First-principles data

hybrid DFT (HSE06) gives the Rh_Hf defect in monoclinic HfO2 [P2_1/c] (q = 0, S = 1/2, approximately C1 symmetry) a net spin on all the Hf atoms of 0.01 electrons, a net spin on all the O atoms of 0.24 electrons and a net spin on all the Rh atoms of 0.76 electrons.